DFT results

1. WTiTe2Se2, atomically thin sheet: GGA-PBEsol average nearest-neighbor distance 2.578 Å, thickness d from the bottommost to the topmost atom 3.840 Å, lattice constant b 6.051 Å, mean Te–neighbor distance (3 nearest neighbors) 2.761 Å, mean Se–neighbor distance (3 nearest neighbors) 2.525 Å
2. orthorhombic Ta2VCN2 in Amm2, (010) surface plane, film thickness 17.8 Å: LDA average nearest-neighbor distance 1.964 Å, vertical distance between the film's topmost and bottommost nuclei 16.56 Å, closest atom–atom distance 1.829 Å